Simulation summary

DFT (r2SCAN) run on tetragonal HfZr2Ge (210) (#86) finished: work function = 3.73 eV
DFT (r2SCAN) run on orthorhombic MoC (001) (#71) finished: work function = 5.34 eV; vs experimental value: MoC (phase not stated): work function 3.8 eV
r2SCAN+rVV10 run on hexagonal Au2InBi2 (10-14) (#194) finished: work function = 4.29 eV
DFT (r2SCAN) run on Zr2Fe3Ni (P63/mmc), (10-12) surface finished: work function = 3.62 eV
DFT (r2SCAN) run on rhombohedral CoNi6N (21-31) (#148) finished: work function = 5.19 eV
DFT (r2SCAN) run on ScPd (Pm-3m), (111) surface finished: work function = 3.42 eV
DFT (r2SCAN) run on rhombohedral V5B12 (01-14) (#166) finished: work function = 4.91 eV
DFT (r2SCAN) run on BaZnAl4Si2 (P4/mmm), (001) surface finished: work function = 1.40 eV
DFT (r2SCAN) run on orthorhombic Al5Ge (110) (#65) finished: work function = 4.37 eV
DFT (r2SCAN) run on hexagonal Mg2PtGa (10-12) (#194) finished: work function = 3.81 eV
DFT (r2SCAN) run on orthorhombic Zr2TiNi2 (010) (#58), ISPIN = 1 finished: work function = 3.04 eV
DFT (r2SCAN) run on orthorhombic CrB (131) finished: work function = 4.20 eV; vs experimental value: CrB (Cmcm): work function 3.03 eV (298 K)
DFT (r2SCAN) run on orthorhombic MnFe4Si3 (010) (#38) finished: work function = 4.82 eV
DFT (r2SCAN) run on Hf3GeB4 (P-6m2), (11-20) surface finished: work function = 3.69 eV
DFT (r2SCAN) run on CsCl-type TiTc (110) finished: work function = 4.55 eV
DFT (r2SCAN) run on Ti4AlC3 (P63/mmc), (10-12) surface finished: work function = 3.50 eV